Simulation summary

HSE06 on r2SCAN geometries run on α-cristobalite SiO2(101) with 4.9 F per nm², then modified (O replaced by 2 F: 3.7 per nm²), recoil ejection of OSiF3 from the surface, COM kick to OSiF3 along the outward normal, 1 O-Si bond to slab, group's O at depth 2.54 Å from topmost atom, A_cell = 1.63 nm², T = 0 K (remark: not checked against measurements) finished: ΔE for removal of neutral OSiF3 to infinity (all atoms frozen) = 6.23 eV
PBEsol on r2SCAN geometries run on aluminum (111) (clean starting surface, added hydrogen coverage 29.0 nm⁻²), recoil ejection of Al from the surface, kick along the outward normal to the Al atom, which has 6 Al-H and 1 Al-Al bonds to the surface and lies 1.93 Å below the highest atom, 0.83 nm² cell at 0 K (remark: the same calculation in r2SCAN missed its lab check on differences between elements' cohesive energies) finished: unrelaxed removal energy of neutral Al (all atoms fixed) = 7.21 eV
r2SCAN+rVV10 on r2SCAN geometries run on initially bare Mo(110), then modified (added S: 3.6 per nm²), recoil ejection of Mo from the surface, kick along the outward normal to the Mo atom, which has 10 Mo-Mo and 1 Mo-S bonds to the surface and lies 1.68 Å below the highest atom, 0.84 nm² cell at 0 K (remark: the same calculation in r2SCAN missed its lab check on differences between elements' cohesive energies) finished: unrelaxed removal energy of neutral Mo (all atoms fixed) = 7.84 eV
r2SCAN run on rearranged form of bare monoclinic HfO2(001), then modified (added HCl: 2.8 per nm²), recoil ejection of HfCl from the surface, kick along the outward normal to the group HfCl as a whole, which has 5 Hf-O bonds to the surface and whose Hf lies 2.05 Å below the highest atom, 1.06 nm² cell at 0 K (remark: not checked against measurements) finished: ΔE for removal of neutral HfCl to infinity (all atoms frozen) = 19.72 eV
r2SCAN run on Ge(100)-(2×1) with 0.5 ML OH and 0.5 ML H, one of each on every dimer, OH on the same side of every dimer in the row, recoil ejection of GeH from the surface, recoil group: whole GeH, direction: outward normal, Ge-Ge bonds to surface: 3, depth of group's Ge below highest atom: 2.12 Å, cell: 1.28 nm², temperature: 0 K (remark: this method missed its lab check on differences between elements' cohesive energies) finished: ΔE for removal of neutral GeH to infinity (all atoms frozen) = 5.66 eV
r2SCAN run on rearranged form of amorphous InGaZnO4 with OH, then modified (OH replaced by Cl: 5.2 per nm²), recoil ejection of GaCl from the surface, kick along the outward normal to the group GaCl as a whole with ligands that it shared with its neighbours, which has 3 Ga-O and 1 Cl-In bonds to the surface and whose Ga lies 3.27 Å below the highest atom, 1.16 nm² cell at 0 K (remark: not checked against measurements; a learned potential made the glass) finished: ΔE for removal of neutral GaCl to infinity (all atoms frozen) = 8.63 eV
r2SCAN run on H-covered Si(111) (one H on each first-layer Si) after incorporating 5.2 HCl units per nm² of surface, recoil ejection of SiHCl2 from the surface, center-of-mass impulse on SiHCl2 along the outward normal, with its Si atom 2.82 Å below the highest atom and 1 Si-Si bond to the substrate, cell area 1.15 nm², T = 0 K (remark: this method missed its lab check on differences between elements' cohesive energies) finished: ΔE for removal of neutral SiHCl2 to infinity (all atoms frozen) = 2.94 eV
HSE06 on r2SCAN geometries run on monolayer of MoS2, then modified (S replaced by 2 O: 2.9 per nm²), recoil ejection of O from the surface, outermost O atom with 1 O-Mo bond to the surface, recoil along the outward surface normal, 1.40 nm² cell, 0 K (remark: not checked against measurements) finished: unrelaxed removal energy of neutral O (all atoms fixed) = 5.66 eV
r2SCAN run on copper (111) (clean starting surface, added chlorine coverage 13.7 nm⁻²), recoil ejection of Cu from the surface, PKA: Cu with 4 Cu–Cl bonds to the surface, depth from topmost atom: 1.10 Å, direction: outward normal, cell: 0.66 nm², temperature: 0 K (remark: this method missed its lab check on differences between elements' cohesive energies) finished: unrelaxed removal energy of neutral Cu (all atoms fixed) = 5.25 eV
RPBE on r2SCAN geometries run on reconstructed clean β-Ga2O3(010), recoil ejection of O from the surface, PKA: O with 3 O–Ga bonds to the surface, depth from topmost atom: 1.53 Å, direction: outward normal, cell: 1.37 nm², temperature: 0 K (remark: not checked against measurements) finished: unrelaxed removal energy of neutral O (all atoms fixed) = 6.23 eV
PBEsol on r2SCAN geometries run on rearranged amorphous Al2O3 with OH, recoil ejection of H from the surface, outermost H atom with 1 H-O bond to the surface, recoil along the outward surface normal, 1.11 nm² cell, 0 K (remark: not checked against measurements; a learned potential made the glass) finished: unrelaxed removal energy of neutral H (all atoms fixed) = 5.68 eV
r2SCAN run on 4H-SiC(0001), with one H on each top Si atom, recoil ejection of C from the surface, kick along the outward normal to the C atom, which has 4 C-Si bonds to the surface and lies 2.10 Å below the highest atom, 0.98 nm² cell at 0 K (remark: not checked against measurements) finished: unrelaxed removal energy of neutral C (all atoms fixed) = 13.23 eV
PBEsol on r2SCAN geometries run on bare Ag(100) surface, recoil ejection of Ag from the surface, 0 K, 1.33 nm² cell, outermost Ag kicked outward along the normal, 8 Ag-Ag bonds to the surface (remark: the same calculation in r2SCAN missed its lab check on differences between elements' cohesive energies) finished: unrelaxed removal energy of neutral Ag (all atoms fixed) = 3.68 eV
r2SCAN run on TiN(100) with O on N sites, 5.6 per nm², starting from the bare surface, recoil ejection of Ti from the surface, θ = 0° kick along the outward normal to Ti, anchored by 3 Ti-N and 2 Ti-O bonds, 0.27 Å below the highest atom, 0.71 nm² cell, 0 K (remark: not checked against measurements; the free atom's calculated spin isn't the real one's) finished: unrelaxed removal energy of neutral Ti (all atoms fixed) = 7.81 eV
PBEsol on r2SCAN geometries run on β-Si3N4 (0001) face with 6.0 NH2 and 6.0 NH per nm², with HF then added at 1.3 per nm², recoil ejection of H from the surface, kick along the outward normal to the H atom and not to its ligands, which has 1 H-F bond to the surface or its ligands and lies 1.54 Å below the highest atom, 1.50 nm² cell at 0 K (remark: not checked against measurements) finished: unrelaxed removal energy of neutral H (all atoms fixed) = 5.52 eV
r2SCAN+rVV10 on r2SCAN geometries run on F-covered AlN(0001), θ = 0.75 per top Al atom, recoil ejection of N from the surface, PKA: N with 4 N–Al bonds to the surface, depth from topmost atom: 2.23 Å, direction: outward normal, cell: 1.00 nm², temperature: 0 K (remark: not checked against measurements) finished: unrelaxed removal energy of neutral N (all atoms fixed) = 11.19 eV